DFT results

DFT-r2SCAN run on skutterudite CoSb3(100) (remark: on (100), O next to Sb, H to Co) finished: r²SCAN barrier height ΔE‡ for dissociating adsorbed H2O = 0.79 eV, H2O dissociation barrier starting from the gas-phase molecule at the r2SCAN level = 0.24 eV, r2SCAN energy of H2O fragments coadsorbed on neighboring sites = -0.02 eV, H2O dissociation TS energy (r2SCAN) = 0.243 eV